Relaxed structures from a DFT study of trisilylamine adsorbed on bare GaAs(110)

They can include metastable forms and reference structures, such as a clean host or a free molecule. Learned potentials proposed many of the starting structures, and made any amorphous part.

A slab (As30Ga30H9NSi3), relaxed in r2SCAN+rVV10 with the first 24 atoms held:
73
Lattice="11.9803 0 0 0 11.2952 0 0 0 29" pbc="T T F"
As 1.997 1.584 5
As 5.99 1.583 5.001
As 9.984 1.584 5
As 1.997 7.231 5
As 5.99 7.231 5
As 9.984 7.231 5
Ga 0 0.397 5.671
Ga 3.993 0.396 5.671
Ga 7.987 0.396 5.671
Ga 0 6.044 5.671
Ga 3.993 6.044 5.671
Ga 7.987 6.044 5.671
Ga 1.996 2.787 7.159
Ga 5.99 2.787 7.159
Ga 9.984 2.787 7.159
As 0 4.211 7.239
As 3.993 4.21 7.239
As 7.987 4.21 7.239
Ga 1.997 8.434 7.158
Ga 5.99 8.434 7.159
Ga 9.984 8.434 7.158
As 0 9.858 7.238
As 3.994 9.858 7.238
As 7.987 9.858 7.238
Ga 3.996 0.005 9.226
Ga 11.978 0.005 9.227
As 1.997 1.434 9.227
As 5.993 1.437 9.237
As 9.982 1.437 9.237
Ga 3.999 5.641 9.234
Ga 7.987 5.638 9.238
Ga 11.975 5.641 9.234
As 1.997 7.069 9.222
As 5.994 7.077 9.232
As 9.981 7.077 9.232
Ga 7.987 11.294 9.234
As -0.001 4.204 11.228
As 3.996 4.204 11.228
As 7.988 4.209 11.241
As 0.002 9.864 11.205
As 3.993 9.864 11.204
As 7.987 9.862 11.233
Ga 1.997 2.78 11.301
Ga 5.992 2.776 11.324
Ga 9.984 2.776 11.324
Ga 1.997 8.444 11.27
Ga 5.986 8.444 11.294
Ga 9.989 8.444 11.294
Ga 7.988 0.396 12.813
Ga 4.003 6.047 12.78
Ga 11.973 6.047 12.78
Ga 7.988 6.055 12.795
Ga 0.005 0.318 12.876
Ga 3.991 0.319 12.875
As 1.998 1.583 13.436
As 1.998 7.234 13.427
As 5.986 1.571 13.478
As 9.99 1.571 13.478
As 5.987 7.245 13.463
As 9.988 7.244 13.463
H 0.112 10.195 14.388
H 3.895 10.192 14.385
Si 3.527 9.949 15.838
Si 0.483 9.956 15.842
H 0.503 8.492 16.034
H 3.5 8.485 16.028
N 2.007 10.675 16.223
H 0.793 1.694 16.624
H 3.233 1.689 16.618
H 4.588 10.598 16.641
H 11.407 10.611 16.646
Si 2.012 0.95 17.01
H 2.015 0.762 18.484

A slab (As30Ga30H9NSi3), relaxed in r2SCAN+rVV10 with the first 24 atoms held:
73
Lattice="11.9803 0 0 0 11.2952 0 0 0 29" pbc="T T F"
As 1.997 1.584 5
As 5.99 1.583 5.001
As 9.984 1.584 5
As 1.997 7.231 5
As 5.99 7.231 5
As 9.984 7.231 5
Ga 0 0.397 5.671
Ga 3.993 0.396 5.671
Ga 7.987 0.396 5.671
Ga 0 6.044 5.671
Ga 3.993 6.044 5.671
Ga 7.987 6.044 5.671
Ga 1.996 2.787 7.159
Ga 5.99 2.787 7.159
Ga 9.984 2.787 7.159
As 0 4.211 7.239
As 3.993 4.21 7.239
As 7.987 4.21 7.239
Ga 1.997 8.434 7.158
Ga 5.99 8.434 7.159
Ga 9.984 8.434 7.158
As 0 9.858 7.238
As 3.994 9.858 7.238
As 7.987 9.858 7.238
As 1.996 1.426 9.227
As 5.992 1.427 9.23
As 9.984 1.432 9.234
Ga -0.001 5.648 9.234
Ga 7.987 5.646 9.234
Ga 3.993 5.655 9.22
As 1.994 7.084 9.233
As 5.992 7.083 9.234
As 9.982 7.083 9.234
Ga 3.994 11.287 9.236
Ga 7.989 11.29 9.235
Ga 11.979 11.289 9.234
As 0.002 4.214 11.23
As 3.993 4.219 11.188
As 7.985 4.213 11.231
As 3.991 9.847 11.23
As 0.003 9.855 11.229
As 7.982 9.861 11.234
Ga 2.003 2.795 11.284
Ga 5.982 2.796 11.288
Ga 9.984 2.794 11.301
Ga 1.995 8.419 11.319
Ga 5.99 8.425 11.316
Ga 9.982 8.439 11.308
Ga 3.99 0.389 12.788
Ga 7.99 0.406 12.796
Ga 11.973 0.4 12.786
Ga 0.008 6.044 12.806
Ga 7.989 6.046 12.803
Ga 3.998 5.95 12.877
As 1.997 1.587 13.44
As 5.98 1.59 13.451
As 9.985 1.595 13.468
As 2.006 7.222 13.469
As 5.99 7.226 13.468
As 9.987 7.232 13.467
H 4.078 4.557 14.244
H 1.29 4.315 15.601
Si 4.411 4.532 15.734
H 5.874 4.354 15.835
H 3.913 0.637 16.073
H 3.964 5.851 16.24
N 3.542 3.259 16.482
H 1.161 2.157 16.736
Si 1.822 3.481 16.71
Si 4.251 1.753 16.992
H 5.72 1.914 17.068
H 1.563 4.182 17.993
H 3.705 1.419 18.332
